Computed values

At the DFT-HSE06 level, monoclinic C9H3Cl3N4O5 (space group P21, no. 4) shows a calculated band gap of 3.69 eV.